Calculated properties

Task: estimate the r²SCAN + transition-state theory with a kT/h prefactor result for a regular Si-N bond near the interface of Si3N4 on Si(001) (0.5 Å into the Si from interface 1, total charge 0, reaction: Si-N + H2 → Si-H + H-N) (remark: one path at one site in one model; not checked against measurements).
Answer: log10 of the zero-point-corrected forward rate per second (at 125 °C) -5.5, log10 of the zero-point-corrected forward rate per second (at 400 °C) 2.3, log10 of the zero-point-corrected reverse rate per second (at 125 °C) -4.2 and log10 of the zero-point-corrected reverse rate per second (at 400 °C) 3.0

Task: estimate the r²SCAN+rVV10 result for the reaction Si-CH3 + H2 → Si-H + CH4 of one molecule with one Si-CH3 bond in porous OSG (SiCOH) with CH3/Si = 2/3 (Si27C18O45H54 cell) (at a typical Si–C linkage of 1.84 Å, target Si bonded to 3 O and 1 C, leaving C to 3 H and 1 Si, with Si–C–X angles of 111°, 111° and 111°) (remark: this method missed its lab check on reaction energies; the glass is a bond-switching model).
Answer: free energy of reaction (each gas at 1 bar, with the by-product removed to the gas, 25 °C) 0.10 eV, free energy of reaction (each gas at 1 bar, with the by-product removed to the gas, 400 °C) 0.08 eV and free energy of reaction (each gas at 1 bar, with the by-product removed to the gas, 900 °C) 0.11 eV

Task: estimate the r²SCAN result for a free-standing 0.76 nm thick (100) film of Rh (Fm-3m) (4 atomic layers, with 6.9 Cl atoms/nm² adsorbed in an ordered layer on the top face).
Answer: height of Cl above the film's highest atom 1.89 Å and shortest distance from adsorbed Cl to Rh 2.34 Å

Task: estimate the r²SCAN+rVV10 result for Mo(C6H6)2 adsorbed on a full inhibitor layer of butanethiol (bound by BuSH → C4H9* + S* + ½ H2; 2.7 per nm²) on bare W(110) surface (A = 1.48 nm² per cell).
Answer: shortest distance from the molecule's H to an inhibitor's H 2.13 Å, height of the precursor's Mo above the undisturbed layer's top heavy atom 1.7 Å and net Bader charge of the adsorbed molecule 0.12 e

Q: What does PBEsol + defect scattering theory give for off-center H on the Cu site in Al2Cu (I4/mcm) (remark: not checked against measurements)?
A: The residual resistivity in the dilute limit (averaged over directions) is 3.65 μΩ cm per at.%.

Task: estimate the LAK ΔSCF on r²SCAN geometries result for an O atom (bonded to 3 Hf at 2.05 to 2.19 Å and 1 La at 2.55 Å; bonded to the added La; 4.2 Å into the monoclinic HfO2(001) from the electrode's outer plane) at La on Hf's site (2.8 Å into the monoclinic HfO2(001) from the electrode's outer plane) in a stack of Ti3AlC(001)/m-HfO2(001)/Ti3AlC(001) stack (remark: atoms' shifts narrowly missed their lab check; one small model of the interface; the stack's own moments are left out).
Answer: core-level O 1s binding-energy shift (relative to the same atom without the defect) -0.29 eV

Q: What does GGA-PBEsol give for perovskite SrTiO3 with 4 Ca for Sr in 8 formula units (one quasi-random cell, (110) film at -2% biaxial strain, space group Pm, pseudocubic axes a ≤ b) (remark: not checked against measurements; for one orientation of the dopants)?
A: The lattice constant a is 3.829 Å, the lattice constant b is 3.878 Å, the lattice constant c is 3.786 Å and the volume per formula unit is 56.18 Å³.

Q: What does r²SCAN give for a vacant O site near the interface of SiO2 on 4H-SiC (0001) and (000-1) (0.4 Å into the amorphous SiO2 from interface 2, the C face, (000-1), of 4H-SiC against SiO2, total charge 0, reaction: Si-C + H2 → Si-H + H-C) (remark: one path at one site in one model; not checked against measurements)?
A: The energy of the initial state relative to the neutral site alone and H2 in the gas is 0.69 eV, the energy of the transition state relative to the neutral site alone and H2 in the gas is 1.47 eV and the energy of the final state relative to the neutral site alone and H2 in the gas is -1.23 eV.

Q: What does HISS give for O-vacancy defect near the interface of an amorphous HfO2 film on amorphous Al2O3 (0.9 Å into the amorphous Al2O3 from interface 1, total charge 0, reaction: the O vacancy + H2 → 2 H on its cations) (remark: one path at one site in one model; the products have a lower arrangement; not checked against measurements)?
A: The reverse barrier is 1.51 eV and the reaction energy (final less initial state) is -1.20 eV.

Task: estimate the r²SCAN result for an O atom (bonded to 3 In; 3.19 Å from the defect) at interstitial H (charge -1; as a hydroxyl; nearest metals Zn at 2.5 Å, In at 2.6 Å, In at 2.7 Å, In at 3.4 Å and In at 3.6 Å) in a-InGaZnO (In:Ga:Zn = 10:1:1) (remark: not checked against measurements; a learned potential made the glass; it may ionize in a larger cell; metals trap two of the electrons, and in HSE06 such forms are almost never as stable as charge +1; includes a lasting rearrangement of the glass; without the cell's charged background, about 0.2 eV higher per unit of positive charge; with the core hole its sign may differ).
Answer: initial-state O 1s binding-energy shift (relative to its element's mean in the defect-free film) -0.06 eV and initial-state O 1s binding-energy shift (relative to the same atom without the defect) -0.04 eV

Q: What does DD-PBE0 on HSE06 geometries give for a Co dopant on a Ga site in beta-Ga2O3 (charge -1, spin 3/2, on the Ga site with 6 O at a mean 2.00 Å, about Cs symmetry, nucleus: Ga with 4 O at 1.84 Å, 3.26 Å from the atom with the most spin) (remark: the isotropic part lacks core polarization)?
A: The isotropic ⁶⁹Ga hyperfine coupling a is 2.63 MHz and the axial ⁶⁹Ga hyperfine coupling b (A∥ = a + 2b) is 0.47 MHz.

Task: estimate the transition-state theory on r²SCAN+rVV10 result for the reaction B2H6 → B2H5* + H* (opening one of the surface's Si-Si bonds) on Si(100)-(2×1) with H-Si-Si-H surface dimers (one H per dimer atom) (1.18 nm² slab cell, gas phase at 10 Pa) (remark: this method missed its lab check on sticking probabilities; a lower path may exist; with estimated vibrations).
Answer: log10 of the net rate per site in s⁻¹, ignoring competing reactions (150 °C) -30.7, log10 of the net rate per site in s⁻¹, ignoring competing reactions (250 °C) -24.4, log10 of the net rate per site in s⁻¹, ignoring competing reactions (350 °C) -20.0 and log10 of the net rate per site in s⁻¹, ignoring competing reactions (450 °C) -16.9

Q: What does LAK on r²SCAN geometries give for a Ga atom (bonded to 4 O; 3.76 Å from the defect) at an O vacancy holding one H (charge +1; as H on metal; the missing O was bonded to 2 In, 1 Ga and 1 Zn; nearest metals In at 2.1 Å, Zn at 2.2 Å, Ga at 2.2 Å, In at 2.8 Å and Ga at 3.3 Å) in amorphous InGaZnO4 (cooled at 3 K/ps) (remark: such values missed their lab check; a learned potential made the glass; includes a lasting rearrangement of the glass)?
A: The quadrupole coupling C_Q of ⁷¹Ga is -15.4 MHz.

Q: What does r²SCAN give for molecular O2 trapped interstitially in an amorphous In/Ga/Zn oxide, In:Ga:Zn = 1:2:1 (void-adjacent site where it sits as triplet O2 in charge state 0, one O not bonded to any metal, the other bonded to Zn at 2.32 Å) (remark: a learned potential made the glass; not checked against measurements, and a related check on crystals missed; one site in one model)?
A: The transition level below conduction band (0/-2) is 0.54 eV, the transition level below conduction band (0/-1) is 0.70 eV and the transition level below conduction band (-1/-2) is 0.39 eV.

Q: What does rev-vdW-DF2//r²SCAN+rVV10 give for SOCl2 on an isolated monolayer of MoS2 (coverage 0.72 × 10¹⁴ cm⁻², molecular state) (remark: not checked against measurements)?
A: The adsorption energy (negative if bound) is -0.35 eV.

Q: What does HSE06-D3(BJ)//r²SCAN+rVV10 give for the reaction butanal → butanal* (bound by its C and its O) on hydroxylated m-ZrO2(-111), bridging OH coverage 4.5 nm⁻² (A = 1.33 nm² per cell) (remark: r2SCAN+rVV10 missed its lab check on barriers)?
A: The transition-state energy (relative to the separated reactants) is -1.10 eV.